Relaxed structures from a DFT study of these cases:
- an O vacancy with added 2 H near the interface of monoclinic HfO2(001) on amorphous SiO2
- an O vacancy near the interface of monoclinic HfO2(001) on amorphous SiO2

They can include metastable forms and reference structures, such as a clean host or a free molecule. Learned potentials proposed many of the starting structures, and made any amorphous part.

A periodic cell (H2Hf50O177Si39), relaxed in r2SCAN:
268
Lattice="11.4649 0 0 0.1224 11.5557 0 0 0 26.6217" pbc="T T T"
O 0.534 4.062 0.039
O 10.494 1.814 0.099
O 2.885 8.636 0.068
O 7.941 8.836 0.111
O 3.465 11.314 0.118
O 1.176 6.719 0.197
O 6.14 4.158 0.296
O 2.778 2.286 0.507
O 9.639 5.272 0.524
O 0.592 9.292 0.507
O 7.463 0.252 0.6
O 5.468 7.035 0.69
Hf 5.694 11.403 0.681
Hf 3.567 6.776 0.924
Hf 9.998 8.997 0.968
Hf 0.78 2.211 1.219
Hf 7.751 4.475 1.233
Hf 9.126 0.771 1.405
Hf 4.718 3.182 1.383
Hf 0.128 5.559 1.566
Hf 2.413 10.072 1.553
O 3.618 4.9 1.749
Hf 6.81 7.989 1.668
O 1.198 0.298 1.778
O 8.297 2.666 1.807
O 5.86 9.743 1.914
O 10.63 7.333 1.994
O 5.456 1.423 2.357
O 7.728 6.152 2.447
O 10.121 10.669 2.393
O 0.907 3.75 2.534
O 3.276 8.331 2.538
O 10.806 1.724 2.735
O 8.611 8.644 2.717
O 6.286 4.001 2.814
O 1.652 6.24 2.819
O 3.832 10.926 2.857
O 3.533 2.837 3.224
O 10.311 5.087 3.212
O 8.112 0.519 3.291
O 1.224 9.712 3.253
O 5.838 7.544 3.448
Hf 7.133 2.279 3.681
Hf 2.612 4.606 3.699
Hf 9.484 6.939 3.697
Hf 0.333 11.54 3.653
Hf 4.842 9.33 3.781
Hf 3.959 1.053 4.044
Hf 10.854 3.337 4.149
Hf 1.737 7.902 4.09
Hf 8.67 10.262 4.091
Hf 6.307 5.674 4.161
O 1.927 0.775 4.409
O 8.848 3.007 4.497
O 4.319 5.362 4.476
O 6.666 9.917 4.524
O 11.196 7.518 4.563
O 5.853 1.316 5.037
O 10.544 10.526 5.034
O 1.303 3.623 5.092
O 8.221 5.884 5.101
O 3.596 8.233 5.107
O 11.14 1.455 5.334
O 6.595 3.777 5.38
O 2.055 6.064 5.408
O 8.925 8.357 5.381
O 4.407 10.69 5.473
O 3.574 2.031 5.912
O 1.304 8.943 5.875
O 10.494 4.357 5.958
O 5.956 6.651 6.012
O 8.312 11.23 5.951
Hf 1.574 1.731 6.292
Hf 8.473 4.018 6.341
Hf 10.812 8.601 6.346
Hf 6.353 11.01 6.308
Hf 3.917 6.354 6.371
Hf 9.917 0.409 6.719
Hf 5.295 2.759 6.718
Hf 3.013 9.609 6.673
Hf 0.767 5.057 6.79
Hf 7.738 7.235 6.796
O 2.035 11.418 7.003
O 8.942 2.204 7.11
O 4.373 4.548 7.139
H 6.808 9.027 7.098
O 11.305 6.848 7.234
O 10.856 10.266 7.649
O 6.157 1.071 7.657
O 1.648 3.348 7.713
O 4.001 7.967 7.694
O 8.604 5.611 7.772
O 0.068 1.303 7.962
O 7.015 3.63 7.994
O 2.444 5.92 8.034
O 9.335 8.185 8.03
O 4.148 10.413 8.326
O 8.83 0.094 8.535
O 1.885 9.257 8.475
O 4.28 2.451 8.551
O 11.164 4.715 8.631
O 6.66 7.031 8.612
Hf 5.747 8.917 8.841
Hf 7.919 1.891 8.92
H 3.376 10.339 8.923
Hf 1.037 11.131 8.882
Hf 3.326 4.218 8.984
Hf 10.254 6.524 9.093
Hf 4.752 0.617 9.316
Hf 0.169 2.907 9.39
Hf 7.098 5.232 9.438
Hf 2.508 7.566 9.447
Hf 9.393 9.835 9.37
O 2.652 0.319 9.681
O 7.446 9.479 9.747
O 9.632 2.476 9.86
O 5.096 4.917 9.853
O 0.544 7.088 9.944
O 11.266 10.139 10.223
O 6.635 0.868 10.268
O 2.03 3.19 10.313
O 8.972 5.41 10.416
O 4.405 7.772 10.384
O 7.334 3.328 10.547
O 0.43 1.019 10.569
O 2.832 5.614 10.634
O 5.218 10.262 10.551
O 9.715 7.936 10.735
O 4.336 1.621 11.075
O 2.127 8.881 11.089
O 8.983 10.974 11.14
O 11.26 3.885 11.27
Hf 2.307 1.219 11.547
O 6.72 6.155 11.499
Hf 9.219 3.648 11.599
Hf 4.711 5.971 11.61
Hf 7.083 10.462 11.626
Hf 0.14 8.274 11.716
Hf 6.145 2.213 11.808
Hf 3.893 9.468 11.892
Hf 10.753 11.548 11.859
Hf 1.57 4.61 12.037
O 3.049 11.149 12.337
Hf 8.433 7.041 12.377
O 7.574 8.779 12.415
O 5.02 3.871 12.488
O 1.488 6.916 12.582
O 11.019 9.845 12.729
O 9.653 1.67 12.812
O 2.551 2.908 12.849
O 7.225 0.677 12.895
O 4.031 7.738 13.02
O 7.622 3.086 13.062
O 9.372 4.947 13.1
O 5.477 10.506 13.111
O 0.72 0.674 13.161
O 10.502 7.086 13.178
O 3.304 5.417 13.272
Si 4.011 3.118 13.544
O 4.792 1.607 13.611
Si 2.737 6.908 13.604
Si 8.262 1.717 13.662
O 0.501 4.808 13.666
Si 10.605 5.6 13.947
Si 5.042 0.057 14.251
O 1.615 9.844 14.28
O 8.092 6.921 14.361
Si 0.847 11.309 14.482
O 3.886 3.522 15.06
O 2.315 7.421 15.085
O 3.929 11.056 15.09
O 10.796 11.053 15.058
O 8.214 1.689 15.286
O 6.145 0.257 15.404
O 10.416 5.394 15.546
Si 1.615 8.815 15.548
O 8.959 9.135 15.524
O 1.528 0.431 15.739
Si 8.239 7.68 15.758
O 11.526 8.662 15.949
Si 10.347 9.794 15.993
Si 6.898 1.399 16.244
Si 2.912 11.139 16.325
O 6.008 2.756 16.433
O 6.778 7.859 16.407
Si 4.613 3.599 16.486
O 2.446 9.615 16.704
O 4.789 5.179 16.759
O 9.058 6.938 16.98
Si 10.271 5.879 17.078
O 3.547 2.993 17.528
O 10.213 10.34 17.493
O 3.439 0.338 17.585
O 0.182 6.582 17.563
O 7.211 0.8 17.713
O 4.587 7.726 17.659
Si 6.102 8.326 17.779
Si 4.221 6.161 17.92
O 6.343 9.913 17.86
O 2.644 5.993 18.122
O 10.022 4.721 18.232
Si 3.097 1.712 18.385
O 1.52 1.723 18.704
Si 7.039 11.094 18.718
Si 1.228 6.383 18.769
Si 10.069 10.599 19.066
O 5.004 5.664 19.245
O 6.676 7.704 19.181
O 10.755 0.386 19.44
O 8.474 10.706 19.387
O 1.369 7.741 19.614
O 3.992 1.755 19.714
Si 10.726 4.404 19.693
O 0.672 5.204 19.727
Si 0.394 1.484 19.85
O 10.764 9.391 19.901
O 5.939 11.381 19.867
O 11.028 2.852 19.983
Si 6.165 6.439 20.049
O 7.406 5.46 20.325
Si 0.746 8.934 20.48
O 1.827 10.153 20.451
Si 4.829 0.792 20.695
O 9.818 4.878 20.951
O 1.186 1.023 21.212
O 5.866 1.702 21.523
O 5.481 6.823 21.48
O 3.683 0.007 21.57
Si 8.344 5.018 21.564
Si 2.198 11.257 21.593
O 5.236 4.187 21.968
O 0.566 8.482 22.032
O 7.766 3.595 22.154
Si 6.264 2.999 22.374
Si 5.037 5.69 22.55
O 8.297 6.188 22.71
O 1.709 10.615 23.026
O 3.539 5.811 23.08
Si 0.748 9.325 23.398
O 6.067 2.481 23.907
O 5.99 5.812 23.854
O 10.768 9.784 23.94
Si 7.38 6.588 24.004
O 10.132 0.675 24.323
O 1.691 4.682 24.337
O 7.102 8.151 24.264
O 11.251 2.951 24.407
Si 3.207 5.162 24.537
O 8.274 10.396 24.494
O 3.54 1.4 24.591
O 1.335 8.39 24.581
O 10.686 5.464 24.748
Si 9.806 10.741 24.796
Si 4.808 2.419 24.897
O 4.117 3.869 24.917
Si 0.325 4.335 25.051
Si 11.099 1.581 25.201
O 8.124 6.004 25.327
Si 7.268 9.401 25.296
O 1.133 1.034 25.671
O 3.444 6.21 25.686
O 5.936 10.185 25.721
Si 9.674 6.188 25.774
Si 2.767 1.071 25.982
O 10.133 7.698 25.997
Si 1.384 8.201 26.181
O 5.22 1.824 26.37
O 9.979 10.742 26.414

A periodic cell (H2Hf50O177Si39, charge +1, net moment 1 μB), relaxed in r2SCAN:
268
Lattice="11.4649 0 0 0.1224 11.5557 0 0 0 26.6217" pbc="T T T"
O 0.521 4.076 0.043
O 10.469 1.835 0.095
O 2.862 8.633 0.1
O 7.92 8.819 0.136
O 3.425 11.309 0.077
O 1.152 6.729 0.188
O 6.127 4.146 0.285
O 2.762 2.282 0.503
O 9.646 5.287 0.535
O 0.571 9.307 0.507
O 7.427 0.242 0.634
Hf 5.654 11.39 0.696
O 5.423 6.997 0.834
Hf 3.503 6.766 0.96
Hf 9.983 9.009 0.974
Hf 0.761 2.232 1.202
Hf 7.746 4.483 1.2
Hf 9.11 0.772 1.388
Hf 4.699 3.175 1.358
Hf 2.394 10.102 1.539
Hf 0.12 5.581 1.57
O 3.585 4.875 1.741
Hf 6.817 7.981 1.7
O 1.173 0.313 1.766
O 8.286 2.681 1.798
O 5.871 9.725 1.935
O 10.619 7.35 2.002
O 5.464 1.449 2.37
O 7.735 6.142 2.449
O 10.117 10.684 2.405
O 0.896 3.773 2.534
O 3.294 8.366 2.583
O 10.795 1.75 2.732
O 8.607 8.659 2.741
O 6.276 4.013 2.801
O 1.69 6.285 2.791
O 3.862 10.972 2.752
O 3.531 2.85 3.222
O 10.329 5.126 3.244
O 8.127 0.549 3.289
O 1.238 9.745 3.267
Hf 0.204 0.013 3.644
O 5.916 7.57 3.58
Hf 7.142 2.281 3.662
Hf 2.608 4.608 3.674
Hf 9.493 6.971 3.717
Hf 4.835 9.345 3.759
Hf 3.96 1.049 4.013
Hf 10.851 3.351 4.142
Hf 6.304 5.64 4.105
Hf 1.763 7.947 4.105
Hf 8.68 10.293 4.109
O 1.93 0.794 4.399
O 8.832 3.058 4.495
O 4.29 5.416 4.48
O 6.662 9.988 4.522
O 11.223 7.585 4.552
O 5.877 1.294 5.049
O 10.558 10.561 5.048
O 1.296 3.633 5.095
O 8.169 5.966 5.119
O 3.66 8.213 5.178
O 11.143 1.481 5.333
O 4.343 10.747 5.32
O 6.569 3.807 5.385
O 1.984 6.081 5.396
O 8.963 8.426 5.385
O 3.597 2.058 5.894
O 1.39 8.967 5.921
O 8.285 11.288 5.947
O 10.475 4.388 5.953
O 5.929 6.428 6.176
Hf 1.589 1.744 6.28
Hf 8.474 4.062 6.344
Hf 10.877 8.63 6.346
Hf 6.269 11.019 6.266
Hf 3.752 6.378 6.375
Hf 9.911 0.425 6.712
Hf 5.302 2.751 6.721
H 5.926 5.592 6.684
Hf 3.126 9.662 6.742
Hf 0.73 5.046 6.795
Hf 7.813 7.374 6.827
O 2.172 11.454 7.04
O 8.961 2.248 7.12
O 4.386 4.574 7.138
H 6.832 9.149 7.145
O 11.311 6.856 7.233
O 10.896 10.285 7.644
O 6.211 1.077 7.662
O 1.662 3.356 7.707
O 8.626 5.653 7.791
O 4.009 7.938 7.769
O 0.114 1.295 7.941
O 4.9 10.471 7.898
O 7.014 3.665 7.987
O 2.421 5.921 8.029
O 9.376 8.207 8.05
O 8.853 0.11 8.53
O 4.279 2.444 8.539
O 2.033 9.309 8.508
O 11.165 4.707 8.635
O 6.718 7.074 8.665
Hf 7.926 1.896 8.906
Hf 1.104 11.123 8.877
Hf 3.331 4.22 8.985
Hf 5.653 8.775 8.981
Hf 10.245 6.52 9.094
Hf 4.729 0.6 9.287
Hf 0.177 2.893 9.381
Hf 9.396 9.855 9.361
Hf 7.128 5.222 9.468
Hf 2.498 7.568 9.478
O 2.734 0.249 9.654
O 7.391 9.559 9.678
O 9.65 2.45 9.867
O 5.112 4.911 9.854
O 0.55 7.105 9.929
O 6.612 0.846 10.249
O 11.281 10.137 10.202
O 2.045 3.183 10.301
O 8.989 5.389 10.428
O 4.462 7.742 10.396
O 0.482 0.995 10.538
O 7.347 3.306 10.536
O 5.135 10.241 10.509
O 2.851 5.611 10.638
O 9.709 7.928 10.735
O 4.34 1.618 11.058
O 2.134 8.841 11.116
O 8.982 10.949 11.136
O 11.273 3.858 11.27
Hf 2.333 1.212 11.527
O 6.73 6.111 11.519
Hf 9.236 3.622 11.612
Hf 7.07 10.465 11.595
Hf 4.725 5.905 11.654
Hf 0.127 8.251 11.727
Hf 6.15 2.194 11.801
Hf 10.77 11.538 11.836
Hf 3.877 9.473 11.923
Hf 1.568 4.594 12.049
O 7.517 8.748 12.33
Hf 8.432 7.029 12.389
O 3.047 11.15 12.351
O 5.02 3.852 12.492
O 1.482 6.871 12.573
O 11.008 9.836 12.71
O 9.654 1.656 12.796
O 2.556 2.885 12.842
O 7.229 0.664 12.874
O 4.026 7.698 13.001
O 0.72 0.659 13.133
O 7.623 3.068 13.052
O 9.369 4.934 13.109
O 5.479 10.504 13.084
O 10.504 7.068 13.174
O 3.299 5.386 13.286
O 4.795 1.587 13.599
Si 4.01 3.091 13.553
Si 2.73 6.882 13.603
Si 8.266 1.699 13.656
O 0.491 4.779 13.669
Si 10.604 5.584 13.959
Si 5.051 0.039 14.248
O 1.613 9.827 14.257
O 8.097 6.954 14.359
Si 0.857 11.302 14.463
O 10.807 11.054 15.038
O 3.886 3.497 15.064
O 2.303 7.41 15.073
O 3.946 11.012 15.079
O 8.219 1.673 15.277
O 6.159 0.243 15.389
Si 1.605 8.806 15.537
O 8.952 9.16 15.531
O 10.423 5.402 15.556
O 1.555 0.427 15.702
Si 8.242 7.7 15.77
O 11.514 8.659 15.928
Si 10.351 9.808 15.991
Si 6.903 1.386 16.243
Si 2.922 11.124 16.312
O 6.01 2.741 16.421
O 6.779 7.858 16.411
Si 4.615 3.584 16.494
O 2.435 9.607 16.689
O 4.787 5.165 16.759
O 9.07 6.956 16.978
Si 10.28 5.893 17.092
O 3.549 2.978 17.532
O 10.244 10.367 17.485
O 3.449 0.328 17.565
O 0.19 6.597 17.573
O 7.211 0.787 17.709
O 4.584 7.713 17.653
Si 6.094 8.322 17.785
Si 4.223 6.149 17.925
O 6.328 9.91 17.858
O 2.645 5.982 18.128
O 10.023 4.737 18.241
Si 3.097 1.692 18.383
O 1.519 1.692 18.695
Si 7.039 11.081 18.719
Si 1.235 6.386 18.782
Si 10.077 10.597 19.063
O 5.012 5.657 19.247
O 6.668 7.705 19.187
O 8.479 10.684 19.369
O 10.747 0.384 19.466
O 1.39 7.741 19.632
O 3.992 1.73 19.709
Si 10.728 4.408 19.701
O 0.67 5.213 19.739
Si 0.397 1.482 19.851
O 10.773 9.38 19.881
O 5.952 11.371 19.877
O 11.039 2.856 19.971
Si 6.163 6.439 20.058
O 7.41 5.47 20.342
Si 0.751 8.937 20.483
O 1.826 10.16 20.458
Si 4.833 0.78 20.699
O 9.818 4.867 20.963
O 1.195 1.034 21.215
O 5.864 1.701 21.523
O 5.474 6.818 21.489
O 3.688 0.002 21.581
Si 8.346 5.016 21.577
Si 2.201 11.265 21.598
O 5.221 4.181 21.974
O 0.551 8.5 22.038
O 7.757 3.597 22.165
Si 6.256 2.998 22.375
Si 5.032 5.685 22.558
O 8.305 6.179 22.735
O 1.701 10.632 23.033
O 3.542 5.816 23.108
Si 0.739 9.345 23.401
O 6.055 2.479 23.91
O 5.991 5.793 23.862
Si 7.375 6.572 24.018
O 10.764 9.804 23.962
O 10.092 0.691 24.33
O 7.087 8.133 24.291
O 11.224 2.976 24.404
O 1.694 4.689 24.361
O 8.254 10.384 24.516
O 3.517 1.416 24.576
Si 3.212 5.168 24.562
O 1.332 8.41 24.586
O 10.684 5.489 24.753
Si 9.783 10.752 24.803
Si 4.795 2.416 24.894
O 4.114 3.87 24.954
Si 0.317 4.352 25.051
Si 11.067 1.603 25.191
Si 7.25 9.386 25.315
O 8.113 5.993 25.356
O 1.102 1.06 25.663
O 3.452 6.212 25.719
Si 9.669 6.201 25.78
O 5.917 10.165 25.752
Si 2.738 1.079 25.959
O 10.114 7.715 26.004
Si 1.365 8.216 26.181
O 5.199 1.802 26.367
O 9.949 10.762 26.428

A periodic cell (H2Hf50O177Si39, charge +1, net moment 1 μB), relaxed in r2SCAN:
268
Lattice="11.4649 0 0 0.1224 11.5557 0 0 0 26.6217" pbc="T T T"
O 0.525 4.085 0.042
O 10.469 1.845 0.101
O 2.871 8.655 0.071
O 7.941 8.851 0.118
O 3.43 11.329 0.078
O 1.173 6.739 0.205
O 6.14 4.176 0.3
O 2.769 2.303 0.513
O 9.642 5.298 0.534
O 0.579 9.314 0.501
O 7.434 0.269 0.628
O 5.469 7.051 0.702
Hf 5.661 11.413 0.686
Hf 3.563 6.8 0.908
Hf 9.99 9.022 0.969
Hf 0.765 2.24 1.207
Hf 7.752 4.499 1.232
Hf 9.113 0.783 1.398
Hf 4.708 3.209 1.372
Hf 2.388 10.108 1.528
Hf 0.13 5.587 1.57
Hf 6.825 7.996 1.668
O 1.169 0.318 1.768
O 8.288 2.688 1.819
O 3.611 4.932 1.751
O 5.889 9.752 1.922
O 10.626 7.359 2.004
O 5.463 1.471 2.372
O 10.117 10.694 2.406
O 0.908 3.778 2.536
O 7.742 6.173 2.461
O 3.276 8.366 2.55
O 10.799 1.755 2.736
O 8.609 8.67 2.738
O 3.858 10.98 2.743
O 6.29 4.041 2.82
O 1.65 6.279 2.836
O 3.532 2.874 3.22
O 10.319 5.117 3.231
O 8.111 0.541 3.303
O 1.241 9.749 3.272
O 5.848 7.567 3.46
Hf 0.197 0.01 3.644
Hf 7.141 2.307 3.665
Hf 2.614 4.639 3.691
Hf 9.497 6.967 3.701
Hf 4.819 9.353 3.724
Hf 3.949 1.069 4
Hf 10.863 3.358 4.145
Hf 1.76 7.943 4.114
Hf 8.655 10.289 4.107
Hf 6.31 5.703 4.161
O 1.928 0.81 4.389
O 8.854 3.034 4.5
O 4.324 5.39 4.493
O 6.642 9.95 4.543
O 11.215 7.573 4.567
O 5.87 1.282 5.04
O 10.527 10.55 5.048
O 1.308 3.646 5.096
O 8.218 5.914 5.123
O 3.637 8.259 5.144
O 11.147 1.465 5.336
O 4.342 10.749 5.31
O 6.594 3.773 5.379
O 2.061 6.091 5.421
O 8.929 8.377 5.398
O 3.604 2.059 5.894
O 1.36 8.977 5.923
O 10.497 4.379 5.964
O 5.965 6.671 6.04
O 8.261 11.251 5.973
Hf 6.24 11.081 6.231
Hf 1.592 1.748 6.277
Hf 8.483 4.03 6.336
Hf 10.847 8.621 6.346
Hf 3.922 6.376 6.371
Hf 9.909 0.409 6.715
Hf 5.304 2.791 6.727
Hf 3.1 9.66 6.72
Hf 0.773 5.067 6.787
Hf 7.748 7.274 6.785
O 2.157 11.455 7.027
O 8.96 2.217 7.119
H 6.762 9.076 7.125
O 4.388 4.57 7.152
O 11.312 6.864 7.242
O 10.889 10.272 7.648
O 6.211 1.09 7.658
O 1.66 3.361 7.705
O 4.03 7.979 7.744
O 8.589 5.646 7.765
O 4.918 10.479 7.848
O 0.103 1.291 7.939
O 7.031 3.644 7.996
O 2.45 5.933 8.043
O 9.331 8.196 8.036
O 8.845 0.086 8.538
O 4.284 2.46 8.544
O 2.038 9.316 8.509
O 11.16 4.712 8.628
O 6.683 7.059 8.65
Hf 7.918 1.879 8.906
Hf 1.095 11.124 8.875
Hf 3.325 4.23 8.989
Hf 5.631 8.784 8.976
Hf 10.244 6.516 9.084
Hf 4.712 0.606 9.271
Hf 0.174 2.894 9.372
Hf 7.102 5.213 9.448
Hf 9.392 9.831 9.367
Hf 2.487 7.567 9.46
O 2.718 0.283 9.622
O 7.374 9.545 9.677
O 9.643 2.445 9.858
O 5.109 4.907 9.864
O 0.539 7.095 9.928
O 11.277 10.125 10.201
O 6.608 0.829 10.254
O 2.03 3.184 10.298
O 8.97 5.387 10.415
O 4.429 7.734 10.357
O 5.089 10.288 10.441
O 0.471 0.985 10.541
O 7.336 3.298 10.533
O 2.852 5.602 10.656
O 9.711 7.908 10.738
O 4.335 1.616 11.052
O 2.145 8.799 11.131
O 8.967 10.919 11.145
O 11.256 3.86 11.256
Hf 2.334 1.184 11.529
O 6.728 6.136 11.522
Hf 9.226 3.603 11.594
Hf 7.029 10.483 11.569
Hf 4.719 5.901 11.665
Hf 0.151 8.235 11.731
Hf 6.135 2.196 11.802
Hf 10.764 11.517 11.836
Hf 3.94 9.423 11.91
Hf 1.557 4.572 12.038
H 6.166 8.599 12.038
O 3.048 11.104 12.299
Hf 8.479 6.963 12.384
O 7.619 8.768 12.393
O 5.021 3.87 12.489
O 1.471 6.83 12.588
O 11.013 9.815 12.707
O 9.649 1.649 12.783
O 2.551 2.873 12.833
O 7.223 0.667 12.862
O 7.623 3.068 13.048
O 4.011 7.64 13.003
O 0.72 0.639 13.132
O 9.365 4.935 13.088
O 5.467 10.56 13.076
O 10.517 7.045 13.188
O 3.281 5.338 13.31
O 4.793 1.624 13.591
Si 8.262 1.696 13.648
Si 3.991 3.131 13.553
Si 2.714 6.84 13.62
O 0.481 4.729 13.669
Si 10.609 5.553 13.961
Si 5.032 0.084 14.247
O 8.086 6.916 14.347
O 1.611 9.818 14.263
Si 0.846 11.286 14.466
O 10.791 11.034 15.027
O 3.872 3.485 15.078
O 2.3 7.397 15.082
O 3.919 11.061 15.065
O 8.218 1.669 15.268
O 6.14 0.268 15.39
Si 1.615 8.801 15.543
O 8.964 9.12 15.504
O 10.412 5.366 15.553
O 1.52 0.414 15.72
Si 8.238 7.671 15.754
O 11.527 8.658 15.949
Si 10.345 9.788 15.984
Si 6.903 1.4 16.241
Si 2.91 11.136 16.314
O 6.022 2.764 16.418
O 6.777 7.858 16.394
Si 4.62 3.595 16.496
O 4.784 5.181 16.742
O 2.459 9.606 16.683
O 9.056 6.924 16.967
Si 10.269 5.865 17.088
O 10.204 10.349 17.474
O 3.437 0.343 17.565
O 3.569 2.994 17.551
O 0.18 6.572 17.562
O 4.588 7.723 17.648
O 7.209 0.796 17.706
Si 6.102 8.324 17.773
Si 4.222 6.159 17.914
O 6.343 9.911 17.851
O 2.644 5.995 18.116
O 10.015 4.714 18.241
Si 3.099 1.707 18.389
O 1.52 1.724 18.695
Si 7.04 11.09 18.716
Si 1.228 6.374 18.772
Si 10.07 10.598 19.053
O 5.013 5.658 19.232
O 6.68 7.7 19.17
O 10.762 0.38 19.428
O 8.477 10.704 19.377
O 1.364 7.728 19.625
O 3.986 1.733 19.72
Si 10.726 4.396 19.701
O 0.675 5.189 19.723
Si 0.397 1.48 19.845
O 10.765 9.383 19.876
O 5.946 11.376 19.868
O 11.024 2.843 19.986
Si 6.169 6.436 20.042
O 7.411 5.463 20.328
Si 0.739 8.93 20.478
O 1.827 10.143 20.453
Si 4.832 0.779 20.702
O 9.822 4.876 20.959
O 1.192 1.018 21.204
O 5.862 1.698 21.53
O 5.477 6.822 21.47
Si 8.346 5.019 21.569
Si 2.2 11.251 21.591
O 3.809 11.547 21.578
O 5.235 4.187 21.971
O 0.537 8.495 22.033
O 7.765 3.597 22.158
Si 6.263 2.999 22.373
Si 5.037 5.693 22.545
O 8.299 6.189 22.718
O 1.702 10.62 23.027
O 3.539 5.811 23.078
Si 0.733 9.338 23.397
O 6.064 2.491 23.912
O 5.986 5.824 23.853
Si 7.378 6.596 24.005
O 10.763 9.807 23.961
O 10.109 0.7 24.327
O 1.696 4.678 24.348
O 7.099 8.16 24.274
O 11.213 2.99 24.407
Si 3.209 5.172 24.537
O 8.26 10.415 24.507
O 3.524 1.438 24.582
O 1.321 8.397 24.579
O 10.696 5.506 24.755
Si 9.791 10.765 24.801
Si 4.804 2.437 24.898
O 4.127 3.893 24.948
Si 0.319 4.361 25.05
Si 11.069 1.618 25.198
O 8.122 6.019 25.337
Si 7.26 9.411 25.302
O 1.109 1.087 25.672
O 3.438 6.233 25.68
O 5.926 10.19 25.742
Si 9.672 6.212 25.779
Si 2.746 1.103 25.966
O 10.13 7.721 26.01
Si 1.371 8.218 26.175
O 5.206 1.834 26.374
O 9.959 10.774 26.426
